DFT results

We ran DFT (PBEsol) on monoclinic ZnCdHg₃S₂Te₃ (Pm) (+1% (001) biaxial strain) and found that its elastic strain energy is 1.356 meV/atom and its average in-plane normal stress (+ tensile, − compressive) is 0.796 GPa.

We ran HSE06 hybrid DFT on tetragonal Mn₂FeCoC₄ (I4̄) (-3.6% uniaxial deformation along [001], cell otherwise fixed) (remark: doubtful) and found that its elastic strain energy is 8.171 meV/atom and its longitudinal stress in uniaxial tension (+) or compression (−) is -7.001 GPa.

We ran rev-vdW-DF2 on monoclinic In₂Ga₄Te₃S₃ (Cm) (shear strain of +2.25% between the [010] and [001] directions) and found that its elastic strain energy is 0.424 meV/atom and its shear stress τ is 0.221 GPa.

We ran PET-OMat-S (machine-learned potential) on BaHfAsPO8 (Cm) (+2.4% biaxial strain in the (100) plane) and found that its elastic strain energy is 7.599 meV/atom and its average in-plane normal stress (+ tensile, − compressive) is 3.075 GPa.

We ran PET-OMat-S (machine-learned potential) on CoPtNi2Si4 (Pm) (+2% uniaxial strain along [100]) and found that its elastic strain energy is 2.556 meV/atom and its longitudinal stress in uniaxial tension (+) or compression (−) is 3.045 GPa.

We ran PET-OMat-S (machine-learned potential) on orthorhombic MgZn₃STe₃ (Amm2) (+2% [100] uniaxial strain) and found that its elastic strain energy is 1.747 meV/atom and its longitudinal stress in uniaxial tension (+) or compression (−) is 0.972 GPa.

When trigonal Fe₇Ni₂ (P3̄m1) (+3.6% biaxial (0001) strain at constant perpendicular cell length) is calculated with MEAM (force field), the elastic strain energy is 35.47 meV/atom and the average in-plane normal stress (+ tensile, − compressive) is 12.31 GPa.

When monoclinic Sb₂Ga₂SSe₅ (Cm) (+0.75% [001] uniaxial strain) is calculated with r2SCAN+D3(BJ), the elastic strain energy is 0.254 meV/atom and the longitudinal stress in uniaxial tension (+) or compression (−) is 0.495 GPa.